RhCo2 (P4/nmm, tetragonal), (100) facet, 10.3 Å thick film by r²SCAN -> average DOS within approximately ±0.2 eV of the Fermi level 1.071 states/eV per atom, spin polarization near the Fermi level -44.63 %, maximum local spin moment 2.091 Bohr magnetons
Nb (Fd-3m, cubic) by HSE06 -> average DOS within approximately ±0.4 eV of the Fermi level 0.840 states/eV per atom
W2Se3Te (P2/m) by PET-OMAD-S+D3(BJ) (machine-learned potential) -> bulk modulus B 72 GPa
Mn2CoZn (F-43m), (110) surface, 6.0 Å film by PBEsol (remark: doubtful) -> average DOS within approximately ±0.2 eV of the Fermi level 1.257 states/eV per atom, spin polarization near the Fermi level -3.28 %, maximum local spin moment 3.432 Bohr magnetons
M'-YTaO4 (P2/c), Sr substituting for Y, 1 in 4 by HSE06 -> ΔE_sub 5.52 eV
HgP2 (Pna21), (100) surface, 9.8 Å film by LDA -> electron affinity 3.37 eV
Hf2Nb2In (I4/mmm, tetragonal), Mg_In, 1/5 substitution by HSE06 -> average DOS within approximately ±0.4 eV of the Fermi level 0.723 states/eV per atom
Sn2TeSe6 (C2/m, monoclinic), two-dimensional (2D) nanosheet, number of layers: 1 by r2SCAN+D3(BJ) -> ionization potential (IP) 5.80 eV
BaMoSbO6 (P312, trigonal), (11-20) facet, 8.1 Å thick film by r²SCAN -> average nearest-neighbour interatomic distance 1.953 Å, vertical distance between the film's topmost and bottommost nuclei 7.769 Å, minimum distance between any two atoms 1.704 Å
RhPdZnGa, (110)-oriented film, film thickness ~8 Å by PBEsol -> cell parameter a 4.248 Å, cell length b 6.007 Å, average nearest-neighbour interatomic distance 2.548 Å, out-of-plane distance between the outermost atoms 6.709 Å
Rb3BiF6 (R3, rhombohedral), neutral V_Rb (site 1 of 3), supercell of 30 atoms by HSE06 -> mean outward relaxation of the nearest neighbours around the defect 0.298 Å, maximum host-atom displacement Δr_max 0.467 Å
Rb2LiCdF6 (Fm-3m, cubic), K_Li, 1/4 substitution by LDA (remark: doubtful: it includes the strain energy of another functional's geometry) -> ΔE_sub 1.84 eV
CsTiTe2 (C2/c, monoclinic), (001) facet, 5.9 Å thick film by HSE06 -> average nearest-neighbour interatomic distance 2.924 Å, vertical distance between the film's topmost and bottommost nuclei 4.639 Å, minimum distance between any two atoms 2.513 Å
Ti6VRh5 (C2/m, monoclinic), Au_Rh (next to 4 Rh, 8 Ti and 2 V), 1/15 substitution by PET-OMat-S (machine-learned potential) -> ΔE_sub 1.32 eV
VCr3 (P4/mmm), Mn substituting for V, 1 in 8 by HSEsol -> average DOS within approximately ±0.4 eV of the Fermi level 0.408 states/eV per atom
MnNi3Ga2 (P-3m1, trigonal), (10-10) facet, 3.5 Å thick film by LDA -> net magnetic moment μ 0.74 Bohr magnetons per atom